First-principles data

Task: estimate the PET-OMAD-S (machine-learned potential) result for Mg2Ge4TeS2Se3 (Cm).
Answer: compression modulus 57 GPa

Q: What does PET-OMAD-S (machine-learned potential) give for Hg3Cd3S5Se (P3m1)?
A: The compression modulus is 57 GPa.

Task: estimate the CAM-B3LYP result for tetragonal YGe2NbO8 (I-4).
Answer: compression modulus 219 GPa

Q: What does GGA-PBEsol give for cubic Li12BiSb3 (Pm-3m)?
A: The compression modulus is 33 GPa.

Task: estimate the GGA-PBEsol result for orthorhombic LiCa2Mg3Au6 (Cmmm) (remark: doubtful: it relaxed to a cell whose proportions differ from the given one's by over 8%).
Answer: compression modulus 68 GPa

Task: estimate the PET-OMAD-S (machine-learned potential) result for hexagonal La2LiZnSi2 (P-6m2).
Answer: compression modulus 65 GPa

Q: What does SevenNet-l3i5 (machine-learned potential) give for monoclinic BaPbZnO2Br2 (Cm)?
A: The compression modulus is 19 GPa.

Task: estimate the r2SCAN meta-GGA result for monoclinic Cr2InGaO6 (Pm).
Answer: compression modulus 179 GPa

Task: estimate the PET-OMat-S (machine-learned potential) result for rhombohedral Cd4SSe2Te (R3m).
Answer: compression modulus 43 GPa

Q: What does PET-MAD-S 1.6 (machine-learned potential) give for tetragonal LaMgPd2Zn (I-4m2)?
A: The compression modulus is 82 GPa.

Q: What does GGA-PBEsol give for orthorhombic MgSn2Sb2 (Cmc2_1)?
A: The compression modulus is 36 GPa.

Task: estimate the MACE-MPA-0 (machine-learned potential) result for tetragonal TiV3Ru4 (P4/mmm).
Answer: compression modulus 228 GPa

Q: What does HSE06 hybrid DFT give for monoclinic BaTeF6 (C2/m) (remark: doubtful)?
A: The compression modulus is 39 GPa.

Task: estimate the HSE06 hybrid DFT result for trigonal TaNbSiC3 (P3m1).
Answer: compression modulus 216 GPa

Q: What does GGA-PBEsol give for Sn3GeS8 (C2)?
A: The compression modulus is 14 GPa.

Task: estimate the PET-OMAD-S (machine-learned potential) result for hexagonal scandium monosulfide (P6_3/mmc).
Answer: compression modulus 97 GPa

Q: What does EAM (force field) give for cubic Pd7Cu (Fm-3m)?
A: The compression modulus is 188 GPa.

Q: What does SevenNet-0 (machine-learned potential) give for Mg3AlN3 (P4/mmm)?
A: The compression modulus is 111 GPa.

Task: estimate the PET-MAD-S 1.6 (machine-learned potential) result for tetragonal Cs4CuAg3Po4 (I-42m).
Answer: compression modulus 20 GPa

Task: estimate the PET-OMat-S (machine-learned potential) result for IrRhCdIn (F-43m).
Answer: compression modulus 155 GPa

Q: What does r2SCAN meta-GGA give for monoclinic Mg2Ge2As3P (C2)?
A: The compression modulus is 63 GPa.

Q: What does MACE-MPA-0 (machine-learned potential) give for tetragonal HfZrMoIr (P4mm)?
A: The compression modulus is 179 GPa.

Task: estimate the HSE06 hybrid DFT result for MgCaScIn (F-43m).
Answer: compression modulus 46 GPa

Q: What does PET-OMat-S (machine-learned potential) give for orthorhombic ZrNbMo2N4 (Pmm2)?
A: The compression modulus is 306 GPa.